DFT results

STO (space group R3̄), (112̄0)-oriented surface, 10.7 Å thick / r²SCAN+D3(BJ)-ATM+SOC / E_vac − E_CBM: 2.0 eV; vs measured: SrTiO3 (Pm-3m): electron affinity = 3.9 eV
Th₂N₂Se (space group P3̄m1), (112̄0)-oriented surface, 8.0 Å thick / HSE / theoretical smallest direct gap: 2.443 eV
MgLaPt (space group P31m), neutral C interstitial, 27-atom cell, from the pure elements / HSE (remark: doubtful: it includes the strain energy of another functional's geometry) / E_f: 1.4 eV
Pd₈GaTe₂ (space group P1̄), (100)-oriented surface, 8.1 Å thick / rev-vdW-DF2 (remark: doubtful: the cells may differ in a second way, such as a distortion that only some of them made, so their differences needn't come from the stated change) / vacuum work function: 4.8 eV
Fr₄IrO₄ (space group C2/m) / r²SCAN (remark: not the ground state) / maximum local spin moment: 1.359 μ_B
Zr₄N₃ (space group C2/m), neutral vacant nitrogen site (site 2 of 2), zirconium-rich, 42 atoms/cell / r²SCAN / E_f: 0.0 eV
Y₆C₂NTe₃, thin film exposing the (010) face, ~11 Å thick ({11-20} of the parent hexagonal lattice), outermost Te replaced by Se / r²SCAN / vacuum work function: 3.0 eV
NbW₂AlN₄ (space group P3m1) / v2-sregTM / theoretical band gap Eg: 0.0 eV
MnNiS₄ (space group C2/m), nanosheet, 1 ML / HSE / theoretical band gap Eg: 0.6 eV
Ru₃FeGa₂ (space group P4/mmm), germanium-for-gallium substitution, 1 of 8 replaced / r²SCAN / cell length a: 2.985 angstrom / c: 8.945 angstrom / average distance from the dopant site to its 8 nearest neighbors: 2.563 angstrom / change in cell volume per atom: 0.051 %
AgBi2O3F (space group P21/m), (010) surface, 7.1 Å film / r²SCAN+D4 / E_vac − E_CBM: 2.7 eV
Ba₂MgB₂S₆ (space group C2/m), (100)-oriented surface, 9.9 Å thick / GGA-PBEsol / specific surface energy: 0.5 J/m^2
Ag₃Cu₂Al₃ (space group R3m) / PET-MAD-S 1.6 (machine-learned potential) / VRH shear modulus G: 40.61 GPa / Young's modulus (Voigt–Reuss–Hill average): 107.1 GPa / C11: 156.0 GPa / C12: 71.69 GPa / C13: 65.77 GPa / C33: 165.1 GPa
Hf₃S₃Se₂Te, neutral tellurium on the sulfur site in a sheet, cell size N_atoms = 36 / HSEsol (remark: doubtful) / E_vac − E_CBM: 4.9 eV
BaRhPtIn₂ (space group P4/nmm), neutral vacant rhodium site, cell size N_atoms = 30 / LDA / DOS near EF (about ±0.4 eV): 0.532 states/eV per atom
Cd5SSe3Te (space group R3m) / GGA-PBEsol (remark: without LO-TO splitting) / highest-frequency Γ mode without LO–TO splitting: 270 cm-1
SrCuBi (space group P6̄m2), (112̄0)-oriented surface, 18.2 Å thick / r²SCAN+rVV10+SOC / DOS near EF (about ±0.2 eV): 0.187 states/eV per atom
Zr₂CuAl₅ (space group Pbam), tantalum-for-zirconium substitution, 1 of 8 replaced / MS-PBEl (remark: doubtful: it includes the strain energy of another functional's geometry) / substitution energy E_sub: 1.1 eV
IrSbS (space group Pca21), (010) surface, 6.0 Å film / HSE / mean NN distance: 2.348 angstrom / slab thickness between the outermost nuclei: 4.410 angstrom / minimum atomic pair distance r_min: 2.257 angstrom
BaSr₄Ca₈ (space group C2/m), (100)-oriented surface, 18.9 Å thick / GGA-PBEsol / mean NN distance: 3.860 angstrom / slab thickness between the outermost nuclei: 18.17 angstrom / minimum atomic pair distance r_min: 3.703 angstrom
Y₈CuSe₇ (space group I4/mmm) / HISS / DOS near EF (about ±0.4 eV): 0.363 states/eV per atom
TaGeSb (space group P4/nmm) / HSE (remark: doubtful: it includes the strain energy of another functional's geometry) / ΔHf: -0.3 eV per atom
TiNb₂Al₉ (space group Fmmm), neutral vacant niobium site, 36-atom simulation cell, with respect to the elemental phases / HSE (remark: doubtful: it includes the strain energy of another functional's geometry) / E_f: 3.0 eV
Sr2CaAg3 (space group P-3m1), (10-10) surface, 4.6 Å film / r²SCAN / specific surface energy: 0.6 J/m^2
RhSn2 (space group I4/mcm), Bi substituting for Sn, 1 in 16 / r²SCAN+rVV10+SOC (remark: doubtful: it includes the strain energy of another functional's geometry) / substitution energy E_sub: 0.8 eV
Rh3NiB2 (space group C2/m), (100) surface, 5.5 Å film / r²SCAN / DOS near EF (about ±0.2 eV): 1.151 states/eV per atom
BTO (space group Pm), neutral vacant oxygen site (next to 1 Ti), 30-atom simulation cell, with respect to the elemental phases / SevenNet-l3i5 (machine-learned potential) (remark: doubtful: the cell, or its vacuum, may be too small for this result) / E_f: 4.9 eV
Ta₂SbO₇F (space group Cmmm) / B3PW91 / theoretical band gap Eg: 3.5 eV
Ir₃Pt (space group I4/mmm), neutral carbon interstitial, cell size N_atoms = 32 / TM / DOS near EF (about ±0.4 eV): 1.069 states/eV per atom
SrPtAs (space group I4₁md), (110)-oriented surface, 13.6 Å thick / LDA / vacuum work function: 3.8 eV
Ag₄Au₄Al (space group Cm) / r²SCAN / volume: 17 Å^3/atom
PbSnPo2 (space group R-3m), (10-10) surface, 8.0 Å film / HISS / theoretical band gap Eg: 1.0 eV